First-principles data

derived from a search for surface states (r2SCAN) gives Y2Si3O9 [P63/mcm, No. 193] (remark: may differ on a face or cut of like energy) a bulk bandgap retention at the surface with a semilocal functional of 88 %.